Computed values

## 4H-SiC, fluorine–vacancy complex (F$_{\mathrm{C}}$–V$_{\mathrm{Si}}$), 4H polytype, charge 0, spin 1/2, on the hexagonal site of C and the quasi-cubic site of Si, about C1 symmetry, nucleus: F with 2 Si at 1.89 to 1.94 Å, part of the defect, 3.48 Å from the atom with the most spin
HSE06 results
remark: in a test radical the isotropic part was over 25% off the all-electron value
¹⁹F hyperfine A-tensor eigenvalue with the smallest absolute value: -7.44 MHz
¹⁹F hyperfine A-tensor eigenvalue with the second-largest absolute value: -11.4 MHz
largest-magnitude principal value of the ¹⁹F hyperfine tensor: -12.3 MHz
core-electron contribution A$_{1c}$ to the ¹⁹F Fermi contact term: -0.36 MHz

## amorphous In-Ga-Zn-O (In:Ga:Zn = 1:3:6), Zn atom (bonded to 4 O and 1 H; to 4 O without the defect; 1.92 Å from the defect) at interstitial H (charge -1; as H on metal; nearest metals Ga at 1.6 Å, Zn at 1.9 Å, Ga at 2.5 Å, Zn at 3.2 Å and Zn at 3.5 Å)
r²SCAN results
remark: not checked against measurements; a learned potential made the glass; usually not the lowest form at this charge; without the cell's charged background, about 0.2 eV higher per unit of positive charge; with the core hole its sign may differ
Zn 1s XPS binding energy shift (initial-state approximation) referenced to the mean of all Zn sites in the defect-free film: -0.16 eV
ΔE$_{B}$(Zn 1s, initial state) with respect to the same site in the defect-free cell: -0.30 eV

## Cl-atom loss on electron ionization of gaseous SiCl$_{3}$ (products: SiCl$_{2}$⁺ + Cl + 2 e⁻)
CCSD(T)//ωB97X-D3(BJ) results
remark: not checked against measurements
0 K thermochemical limit for the reaction: 12.40 eV

## c-BN, vacancy on the boron sublattice, charge 0, spin 3/2, about Td symmetry, nucleus: B with 4 N at 1.56 Å, 3.85 Å from the atom with the most spin, mean of 12 alike
PBEsol on HSE06 geometries results
isotropic hyperfine parameter a for ¹¹B: 0.40 MHz
¹¹B anisotropic hyperfine constant b (A∥ = a + 2b): 0.31 MHz
nuclear quadrupole coupling constant of ¹¹B: -0.04 MHz
atomic spin population (Voronoi partitioning): 0.004 electrons

## the gas-phase dissociative electron attachment e⁻ + HfCl2(NH2) → HfCl(NH2)⁻ + Cl
CCSD(T)//ωB97X-D3(BJ) results
remark: not checked against measurements
0 K thermochemical limit for the reaction: 4.39 eV

## amorphous HfO$_{2}$ slab bearing 6.7 OH per square nanometer of surface, band of the bend of OH bonded to Hf (mixed with the bend of OH bonded to two Hf; the higher in wavenumber of 2 such; one mode per cell), lateral cell size 1.2 nm²
PBEsol results
remark: not checked against measurements; one small patch, and a learned potential made the glass; rough, from few k-points
absolute IR intensity A per cell (E ∥ surface, both directions summed): 67 km/mol

## gas-phase DEA channel MnCl(CO)$_{5}$ + e⁻ → MnCl(CO)$_{4}$⁻ + CO
ωB97M-V//ωB97X-D3(BJ) results
remark: not checked against measurements
0 K thermochemical limit for the reaction: -1.03 eV

## aniline adsorbed on fluorinated α-Al2O3(0001), with 15.3 bridging F per nm², molecular adsorbate, areal density 0.73 nm⁻²
RPA+rSE@PBEsol//r²SCAN+rVV10 results
remark: not checked against measurements
E$_{ads}$ (negative for stable adsorption): -0.39 eV

## bare Ru(0001), reaction Hf(NMe2)4 → C8H23HfN4* + H* (by C-H scission; Hf(NMe2)4 = tetrakis(dimethylamido)hafnium) at a full inhibitor layer of bis(dimethylamino)dimethylsilane (bound by SiMe2(NMe2)2 → SiC6H17N2* + ½ H2; 1.9 per nm²), 1.57 nm² cell, gas at 10 Pa
transition-state theory on r²SCAN+rVV10 results
remark: not checked against measurements; the inhibitors move aside, over an unknown barrier; with estimated vibrations
activation energy for reaction out of the adsorbed state from the Arrhenius equation at 250 °C: 0.96 eV
base-10 logarithm of the Arrhenius A factor for reaction from the adsorbed precursor state in s⁻¹ at 250 °C: 8.6
log10 of the rate constant from the adsorbed state in s⁻¹ at 250 °C: -0.7
log10 of the reverse rate constant in s⁻¹ at 250 °C: 6.9
log10 of the reaction probability at 250 °C: -13.7

## S substituting for Cu at the coincidence interface of Al-terminated θ-CuAl2(001) with O-terminated α-quartz SiO2(0001), A = 1.08 nm² per solute, coincidence lattice of 3:5 surface meshes, azimuthal rotation 15°, SiO$_{2}$ strained by 3.5% and -0.4%
r²SCAN results
remark: this method missed its lab check; an idealized interface, with no sites tried inside the SiO2; the partner has distorted; the conductor would break within itself first; the fracture surfaces are metastable; the bare oxygen-rich face may have a lower form
Rice-Wang ΔW$_{sep}$ per solute, solute retained on the cleaved CuAl$_{2}$ surface (< 0 embrittling): 0.25 eV
areal change in work of separation caused by the solute (negative if embrittling), solute on the CuAl$_{2}$ fracture surface: 0.04 J/m^2

## reaction Pt(MeCp)(CH3)3* → Pt(MeCp)(CH2)(CH3)2* + H* on Pt(111)
harmonic transition-state theory on RPBE//rev-vdW-DF2 results
log10 of the reverse reaction rate per site in s⁻¹ at unit coverages and 300 °C: 3.4
log10 of the reactive sticking coefficient at 300 °C: -14.3

## gas-phase reaction MoCl5(OMe2) → MoCl5 + Me2O
a collision-limit estimate on CCSD(T)//PBE0-D3(BJ) results
remark: not checked against measurements
log10 of the upper limit to the high-pressure-limit rate constant (s⁻¹) at 200 °C: 10.4
log10 of the upper limit to the high-pressure-limit rate constant (s⁻¹) at 300 °C: 11.7
log10 of the upper limit to the high-pressure-limit rate constant (s⁻¹) at 400 °C: 12.5

## rutile TiO2 with 1 Ga for Ti and 1 Ta for Ti in 16 formula units, lowest arrangement found, stress-free, space group Fmmm, the ideal rutile cell's axes a ≤ b, single domain at 0 K and fixed strain
LDA results
remark: the same calculation in r2SCAN+rVV10 missed its lab check; undoped rutile TiO2 comes out much too soft
ε$_{r}$ along b between E = −1 and +1 MV/cm: 158
induced dipole moment per unit volume along b in a 1 MV/cm field: 13.94 μC/cm²
stored energy density ∫E dP from 0 to 1 MV/cm along b: 6.37 J/cm³

## single nitrogen atom substituted into the aluminum lattice 4.7 Å beneath the (111) face, structural relaxation displaces nitrogen from the site
RPBE on rescaled rev-vdW-DF2 geometries results
remark: the same calculation in rev-vdW-DF2 missed its lab check on pure metals
E$_{subst}$ for N replacing Al, with μ(N) = E(NH$_{3}$, gas) − (3/2)E(H$_{2}$, gas) and μ(Al) = E(solid Al) per atom: 1.43 eV

## amorphous InGaZnO$_{4}$ (a-InGaZnO$_{4}$), O atom (bonded to 1 In and 3 Zn; 3.50 Å from the defect) at interstitial H (charge +1; as a hydroxyl; nearest metals Zn at 2.4 Å, Zn at 2.5 Å, Zn at 2.5 Å, In at 2.7 Å and Ga at 2.9 Å)
LAK on r²SCAN geometries results
remark: such values missed their lab check; a learned potential made the glass
nuclear quadrupole coupling constant C_Q of ¹⁷O: -2.22 MHz

## InP (F$\bar{4}$3m, #216), compression ∥ [110], all other σ$_{ij}$ = 0
r²SCAN results
transverse strain ε$_{⊥}$ orthogonal to [001] and the load under an applied compressive strain of 0.8%: 0.0 %
transverse strain ε$_{⊥}$ orthogonal to [001] and the load under an applied compressive strain of 2%: 0.0 %
transverse strain ε$_{⊥}$ orthogonal to [001] and the load under an applied compressive strain of 4%: 0.1 %
transverse strain ε$_{⊥}$ orthogonal to [001] and the load under an applied compressive strain of 6%: 0.1 %
transverse strain ε$_{⊥}$ orthogonal to [001] and the load under an applied compressive strain of 8%: 0.2 %
transverse strain ε$_{⊥}$ orthogonal to [001] and the load under an applied compressive strain of 10%: 0.3 %

## gaseous Cu(thd)⁺, doublet, cation of: (2,2,6,6-tetramethyl-3,5-heptanedionato)copper
ωB97X-D3(BJ) results
center-to-ligand Cu-O separation: 1.803 angstrom
O-Cu-O bond angle: 103 deg

## Br + Te system (two neutral atoms in free space), lowest state found, impact parameter b = 0, vs. E$_{cm}$
scalar-relativistic PBE0 results
remark: not checked against measurements
distance of closest approach r$_{0}$ at E = 1 eV: 1.965 angstrom
distance of closest approach r$_{0}$ at E = 3 eV: 1.883 angstrom
distance of closest approach r$_{0}$ at E = 10 eV: 1.713 angstrom
distance of closest approach r$_{0}$ at E = 30 eV: 1.489 angstrom
distance of closest approach r$_{0}$ at E = 100 eV: 1.194 angstrom
distance of closest approach r$_{0}$ at E = 300 eV: 0.929 angstrom

## amorphous In-Zn oxide (In:Zn = 1:5), O atom (bonded to 4 Zn; 3.73 Å from the defect) at interstitial H (charge +1; as a hydroxyl; nearest metals Zn at 2.4 Å, Zn at 2.5 Å, Zn at 2.5 Å, Zn at 2.6 Å and Zn at 2.7 Å)
r²SCAN results
remark: such values missed their lab check; a learned potential made the glass; includes a lasting rearrangement of the glass
nuclear quadrupole coupling constant C_Q of ¹⁷O: -2.25 MHz
asymmetry parameter of the nuclear quadrupole interaction: 0.45

## the gas-phase reaction Al(CH3CH(CH2)CH3)2(N(CH3)2) → Al(CH3CH(CH2)CH3)(N(CH3)2)(CH3) + CH3CHCH2
transition-state theory on ωB97M(2)//PBE0-D3(BJ) with Lindemann falloff results
remark: the same calculation in ωB97M-V missed its lab check on main-group rates
log10 of the rate coefficient in s⁻¹ at 300 °C with N$_{2}$ as bath gas at 100 Pa: -4.0

## amorphous SiO$_{2}$ surface bearing 4.1 OH groups per nm², reaction [C4H9O3P]H* + HfI4 → [C4H9O3P]HfI3* + HI at a full inhibitor layer of butylphosphonic acid (bound by BuPO3H2 + OH* → PC4H10O3* + H2O; 3.4 per nm²), cell footprint 1.45 nm², gas pressure set to 10 Pa
transition-state theory on HSE06-D3(BJ)//r²SCAN+rVV10 results
remark: not checked against measurements; a chelated product may be lower; one patch of a glass that a learned potential made; the slab has a lower form; with estimated vibrations
log10 of the reverse rate constant in s⁻¹ at 250 °C: 10.5
activation energy from the local Arrhenius slope for gaseous product desorption at 250 °C: 0.73 eV
log10 k$_{des}$ (k$_{des}$ in s⁻¹) for the gaseous product at 250 °C: 9.2

## clean W(110) surface, MoCl5 adsorbed, lateral cell area: 1.13 nm²
optB88-vdW//r²SCAN+rVV10 results
remark: not checked against measurements; a lower, reacted state exists
molecular adsorption energy, E(surface + molecule) − E(surface) − E(molecule): -6.05 eV

## amorphous In-Ga-Zn-O (In:Ga:Zn = 5:1:6), nearest metal to an H on metal at interstitial H (charge -1)
HSE06 ΔSCF on r²SCAN geometries results
remark: not checked against measurements; a learned potential made the glass; some sites include a lasting rearrangement of the glass; most sites probably have a lower form
1σ spread of the In 3d core-level binding-energy shift over 6 sites where that atom is In: 0.28 eV
1σ spread of the Zn 2p core-level binding-energy shift over 9 sites where that atom is Zn: 0.13 eV

## clean C54-TiSi$_{2}$(001), bis(dimethylamino)dimethylsilane adsorbed, lateral cell area: 1.57 nm²
r²SCAN+rVV10 results
remark: the slab has a lower form
nearest-neighbour distance from the molecule's N to surface Ti: 2.50 angstrom
largest Si-N bond stretch on adsorption: 5 %
Q$_{Bader}$(adsorbate): -0.11 e

## 2H-AlN, beryllium replacing aluminum, most stable configuration of each charge state
DD-r²SCAN results
remark: not checked against measurements
lowest principal value of the defect elastic dipole, q = -1, Fermi energy at the valence-band maximum (expansion positive): -10.9 eV
elastic dipole tensor, middle principal component, q = -1, E$_{F}$ at VBM, positive if the defect expands the lattice: -1.7 eV
largest elastic dipole eigenvalue at charge -1, Fermi energy at the valence-band maximum (positive if the lattice expands): -1.7 eV

## hexagonal Cu$_{3}$P, r2SCAN lattice parameters and atomic positions
LAK results
(ρ₀λ)_a, constant mean free path: 69.2 ×10⁻¹⁶ Ω m²
ρλ along the c axis at constant λ: 83.4 ×10⁻¹⁶ Ω m²
resistivity × mean free path (constant MFP, based on direction-averaged conductivity): 73.4 ×10⁻¹⁶ Ω m²

## β-Sn symmetric tilt GB (rotation axis [010], GB plane (201))
RPBE results
remark: not checked against measurements; a lower structure may exist; the work of separation may be too high; the cut leaves faces that lie above the crystal's plain ones; may depend on the cell's size; the boundary is a wide layer
W$_{sep}$: 0.51 J/m^2

## Al$_{2}$Sc (Fd$\bar{3}$m, #227), scandium interstitial, Sc-Sc split interstitial at an Sc site, axis close to ⟨1-10⟩
PBEsol + dilute-defect thermodynamics results
remark: not checked against measurements
E$_{f}$^eff (300 °C, stoichiometric): 4.93 eV
E$_{f}$^eff (300 °C, 0.2 at.% excess Al): 5.88 eV
E$_{f}$^eff (300 °C, 0.2 at.% excess Sc): 3.99 eV

## P21/c HfO$_{2}$ with 6.25% of the cations replaced by Al, charge-balanced by O vacancies at 1.56% site concentration, in-plane lattice fixed to the polar phase's (001) plane at +2% biaxial strain, most stable orientation of this phase, one Hf$_{30}$Al$_{2}$O$_{63}$ special quasirandom structure
r²SCAN+rVV10 results
Z*(Al), mean: 3.31 e
Z*(Hf), mean: 5.08 e
Z*(O), mean: -2.52 e

## Ta(HN(CH3)2)(N(CH3)2)4(NH2) adsorbed on N-terminated ε-TaN(10-11)
rev-vdW-DF2 results
remark: this method missed its lab check
E$_{f}$ (vs. Ta(s), CH$_{4}$(g), NH$_{3}$(g), H$_{2}$(g)): 5.40 eV

## Si–Ge bond cleavage in SiH$_{2}$(OH)-Ge(GeH$_{3}$)$_{3}$ (a cluster model of SiGe) by HF$_{2}$⁻ in aqueous solution, associative pathway, 3 additional explicit waters, etchant concentration 1 mol/L
LC-ωPBE-D3(BJ)/SMD//B3LYP-D4 results
remark: this method missed its lab check; the change with temperature is unreliable; ωB97M-V's barriers for Ge and SiGe are far above those from measured etch rates
lg(k/s⁻¹) per bond from Eyring theory at 80 °C and c(etchant) = 1 mol/L: 2.2

## gas-phase reaction Ir(allyl)(cod) + H2 → IrH(cod) + propene, cod: 1,5-cyclooctadiene
ωB97M(2)//PBE0-D3(BJ) results
remark: not checked against measurements
reaction enthalpy ΔH$_{r}$ at T = 298 K: 135.2 kJ/mol